copper zinc yttrium selenide Cu2ZnY2Se5 (space group Cm), same cell size and shape as Cu2ZnIn2Se5
functional: DFT-r2SCAN
avg. NN distance rNN: 2.451 Å
mean Y-site bond distance (CN = 4): 2.737 Å

HfTi2S2Se4 (space group P3m1), on the lattice of HfSn2S2Se4
functional: r2SCAN+rVV10
avg. NN distance rNN: 2.578 Å
mean Ti-site bond distance (CN = 6): 2.579 Å

Ge2S3Te (space group P3m1), same cell size and shape as Hf2S3Te
functional: r2SCAN+rVV10
avg. NN distance rNN: 2.559 Å
average distance from the Ge site to the atoms in its nearest-neighbour shell: 2.508 Å

SrZrSO6 (space group P312), shear strain of +3.6% between the [11-20] and [0001] directions
functional: DFT-r2SCAN
avg. NN distance rNN: 1.817 Å
smallest first-neighbour distance of zirconium: 2.085 Å
longest Zr–neighbour distance in the first coordination sphere: 2.091 Å

In3BN2P2 (space group P-4m2), +1.5% biaxial strain in the (001) plane, other dimensions held
functional: DFT-r2SCAN
avg. NN distance rNN: 2.156 Å
smallest first-neighbour distance of boron: 2.097 Å
longest B–neighbour distance in the first coordination sphere: 2.097 Å

Cs5F4Cl (space group C2/m), shear strain of +3.38% between the [100] and [010] directions
functional: DFT-r2SCAN
avg. NN distance rNN: 2.991 Å
smallest first-neighbour distance of fluorine: 2.908 Å
longest F–neighbour distance in the first coordination sphere: 3.346 Å

MgAl4As4Se (space group R3m), same cell size and shape as CdAl4As4Se
functional: DFT-r2SCAN
avg. NN distance rNN: 2.475 Å
mean Mg-site bond distance (CN = 4): 2.579 Å

manganese palladium germanide Mn4Pd4Ge (space group I4/mmm), same cell size and shape as Ag4Pd4Ge
functional: DFT-r2SCAN
avg. NN distance rNN: 2.681 Å
mean Mn-site bond distance (CN = 12): 2.816 Å

In2Al2AsSb3 (space group R3m), same cell size and shape as In2Al2PSb3
functional: DFT-r2SCAN
avg. NN distance rNN: 2.636 Å
mean As-site bond distance (CN = 4): 2.573 Å

sphalerite (ZnS), shear strain of +4.5% between the [110] and [001] directions
functional: DFT-r2SCAN
avg. NN distance rNN: 2.321 Å
smallest first-neighbour distance of sulfur: 2.321 Å
longest S–neighbour distance in the first coordination sphere: 2.349 Å

TiPdAu intermetallic (space group I4mm), under biaxial strain of -1.5% in the (110) plane, other dimensions fixed
functional: DFT-r2SCAN
avg. NN distance rNN: 2.688 Å
smallest first-neighbour distance of titanium: 2.677 Å
longest Ti–neighbour distance in the first coordination sphere: 2.886 Å

SnSi4Ge2C (space group Pm), under biaxial strain of +2% in the (001) plane, other dimensions fixed
functional: DFT-r2SCAN
avg. NN distance rNN: 2.204 Å
smallest first-neighbour distance of silicon: 1.894 Å
longest Si–neighbour distance in the first coordination sphere: 2.571 Å

Mg2La2Pd intermetallic (space group I4/mmm), under biaxial strain of +3% in the (001) plane, other dimensions fixed
functional: DFT-r2SCAN
avg. NN distance rNN: 3.174 Å
smallest first-neighbour distance of palladium: 3.177 Å
longest Pd–neighbour distance in the first coordination sphere: 3.177 Å

delafossite CuAlO2 (space group R-3m), under biaxial strain of +1.5% in the (10-10) plane, other dimensions fixed
functional: DFT-r2SCAN
avg. NN distance rNN: 1.900 Å
smallest first-neighbour distance of oxygen: 1.897 Å
longest O–neighbour distance in the first coordination sphere: 1.925 Å

Rh2PtCu3 (space group Amm2), +4.5% shear strain between [100] and [010]
functional: DFT-r2SCAN
avg. NN distance rNN: 2.573 Å
smallest first-neighbour distance of platinum: 2.620 Å
longest Pt–neighbour distance in the first coordination sphere: 2.740 Å

AlZr3 (space group P-6m2), on the lattice of MgZr3
functional: DFT-r2SCAN
avg. NN distance rNN: 3.135 Å
mean Al-site bond distance (CN = 12): 3.154 Å

Cs2TiCl4Br2 (space group C2/m), same cell size and shape as Cs2HfCl4Br2
functional: DFT-r2SCAN
avg. NN distance rNN: 2.696 Å
mean Ti-site bond distance (CN = 6): 2.416 Å

MoCu3 (space group P4/mmm), on the lattice of TaCu3
functional: DFT-PBEsol
avg. NN distance rNN: 2.563 Å
mean Mo-site bond distance (CN = 12): 2.702 Å

MgLaY intermetallic (space group I4mm), shear strain of +1.12% between the [110] and [001] directions
functional: DFT-r2SCAN
avg. NN distance rNN: 3.367 Å
smallest first-neighbour distance of magnesium: 3.248 Å
longest Mg–neighbour distance in the first coordination sphere: 4.002 Å

V2In (space group I4/mmm), +3% uniaxial strain along [001], other dimensions held
functional: DFT-r2SCAN
avg. NN distance rNN: 2.642 Å
smallest first-neighbour distance of indium: 2.933 Å
longest In–neighbour distance in the first coordination sphere: 3.184 Å

Ag2GeS2Te (space group Cmc21), shear strain of +3% between the [010] and [001] directions
functional: DFT-HSE06
avg. NN distance rNN: 2.386 Å
smallest first-neighbour distance of sulfur: 2.195 Å
longest S–neighbour distance in the first coordination sphere: 2.584 Å

CuSc4AlTe8 (space group P-42m), on the lattice of CuIn4AlTe8
functional: DFT-HSE06
avg. NN distance rNN: 2.660 Å
mean Sc-site bond distance (CN = 4): 2.786 Å

Hf6TeSe3 (space group Amm2), +1.5% biaxial strain in the (001) plane, other dimensions held
functional: r2SCAN+D3(BJ)
avg. NN distance rNN: 2.779 Å
smallest first-neighbour distance of tellurium: 2.903 Å
longest Te–neighbour distance in the first coordination sphere: 3.089 Å

Ba2Sr2InGa3Al4 (space group I4mm), shear strain of +3% between the [110] and [001] directions
functional: DFT-r2SCAN
avg. NN distance rNN: 2.936 Å
smallest first-neighbour distance of indium: 2.859 Å
longest In–neighbour distance in the first coordination sphere: 2.890 Å

V3Mo3Ge2Si (space group P-62m), same cell size and shape as Ti3Mo3Ge2Si
functional: DFT-r2SCAN
avg. NN distance rNN: 2.573 Å
mean V-site bond distance (CN = 13): 2.896 Å

RhP (space group Pnma), on the lattice of CoP
functional: DFT-r2SCAN
avg. NN distance rNN: 2.252 Å
mean Rh-site bond distance (CN = 10): 2.426 Å

Mg2Zn2SeTe3 (space group P-4m2), shear strain of +0.75% between the [100] and [001] directions
functional: DFT-HSE06
avg. NN distance rNN: 2.655 Å
smallest first-neighbour distance of tellurium: 2.656 Å
longest Te–neighbour distance in the first coordination sphere: 2.772 Å

magnesium cadmium oxide Mg4CdO5 (space group C2/m), same cell size and shape as Mg4ZnO5
functional: DFT-r2SCAN
avg. NN distance rNN: 2.036 Å
mean Cd-site bond distance (CN = 6): 2.232 Å

CaMg2Pd3 (space group P4/mmm), on the lattice of CaMg2Ag3
functional: DFT-r2SCAN
avg. NN distance rNN: 2.911 Å
average distance from the Pd site to the atoms in its nearest-neighbour shell: 3.128 Å

TaWMo4 (space group Cmmm), -3% biaxial strain in the (010) plane, other dimensions held
functional: DFT-r2SCAN
avg. NN distance rNN: 2.682 Å
smallest first-neighbour distance of molybdenum: 2.670 Å
longest Mo–neighbour distance in the first coordination sphere: 2.709 Å

RhPt3 intermetallic (space group Pm-3m)
functional: DFT-r2SCAN
avg. NN distance rNN: 2.762 Å
lattice constant a: 3.906 Å
mean Rh-site bond distance (CN = 12): 2.762 Å

zinc nickel gold nitride ZnNi2AuN (space group P4/mmm), same cell size and shape as MgNi2AuN
functional: DFT-r2SCAN
avg. NN distance rNN: 2.096 Å
mean Zn-site bond distance (CN = 2): 2.068 Å